First-principles data

| Formula | Symmetry | System | Theory | Remark | Formation energy [eV] |
|---|---|---|---|---|---|
| V4CP2N | P-3m1, No. 164 | point defect Vac_N^0, 32-atom cell, from the pure elements | r2SCAN | - | 1.61 |
| PdCl2 (palladium(II) chloride) | - | point defect V_Pd^0 in a sheet, 36-atom cell, Pd-rich | PBEsol | - | 1.98 |
| Ga2Al3N2P3 | P1, No. 1 | point defect Ga_Al^0 (site 2 of 3), 30-atom cell, from the pure elements | r2SCAN | - | 0.80 |
| Sc2Zn2Sn | P4/mbm, No. 127 | point defect V_Sn^0, 30-atom cell, from the pure elements | mBEEF | doubtful: it includes the strain energy of another functional's geometry | 2.52 |
| CsNa2P | Pmmn, No. 59 | point defect H_i^0, 32-atom cell, from the pure elements | LAK | doubtful: it includes the strain energy of another functional's geometry | 0.43 |
| Sr2Pd4PAs3 | P-4m2 | neutral Pd-on-As antisite (4-fold site), 40-atom cell, from the pure elements | r2SCAN | - | 1.01 |
| YCuIn5 | P4/mmm | neutral Y interstitial, 28-atom cell, from the pure elements | HSE06 | doubtful: it includes the strain energy of another functional's geometry | -0.69 |
| Hf2IrAl3 | R-3m, No. 166 | point defect Hf_Al^0, 24-atom cell, from the pure elements | OFR2 | - | 1.38 |